First-principles data

r²SCAN run on wurtzite-stannite copper cadmium germanium sulfide finished: energy of formation = -0.52 eV/atom
r2SCAN+rVV10 run on KBaNbS₄ [#62] finished: energy of formation = -1.68 eV/atom
HSE run on ZnMoO4 [P-1] finished: energy of formation = -1.84 eV/atom; vs experimental value: formation enthalpy = -1139.7 kJ/mol, or -1.9687 eV/atom
r²SCAN run on RhCu₄ [#166] finished: energy of formation = 0.03 eV/atom
r2SCAN+rVV10 run on HfGaGe [Cmcm] finished: energy of formation = -0.52 eV/atom
HSE run on La₁₅YMo₈O₄₈ [#8] finished: energy of formation = -2.94 eV/atom
r²SCAN run on Tm₂Pt [#62] finished: energy of formation = -1.10 eV/atom
r2SCAN+rVV10 run on MgSi₂O₅ [#2] finished: energy of formation = -3.01 eV/atom
HSEsol run on Cs₁₂Pb₁₁ZnBr₂₄Cl₁₂ [#12], non-spin-polarized finished: energy of formation = -1.47 eV/atom
r2SCAN+rVV10 run on MgHg₂Cd₂Te₅ [#8] finished: energy of formation = -0.47 eV/atom
r²SCAN run on Sc4Ti3SnO14 [R-3m] finished: energy of formation = -3.27 eV/atom
optB86b-vdW run on RbAu(SeO4)2 [C2/m] finished: energy of formation = -0.78 eV/atom
r²SCAN run on Zr₇In₃N₂ [#65] finished: energy of formation = -0.88 eV/atom
r2SCAN+rVV10 run on In₃₂P₃₁N [#215] finished: energy of formation = -0.33 eV/atom
r²SCAN run on YZrNi₈B₂ [#191] finished: energy of formation = -0.45 eV/atom
r2SCAN+rVV10 run on Hg4CdSe4S [I-4m2] finished: energy of formation = -0.32 eV/atom